Calculated properties

1. am-SiO2 with a surface OH concentration of 4.1 per nm², C atom (in C5H9N2, which has no bond to the surface; bonded to H, C and N; one of 2 alike) of reacted 1,3-dimethylimidazol-2-ylidene (turned into C5H9N2 (with H from the slab, with no bond to the surface)), coverage 0.69 per nm²: r2SCAN ΔSCF on r2SCAN+rVV10 geometries (remark: its lab check passed, but had no case like this; one small patch, and a learned potential made the glass; the surface is metastable, as it has a lower form; other products may be lower) C 1s core ionization energy (relative to the vacuum level of the surface with no adsorbate, calibrated using one experimental peak) 292.13 eV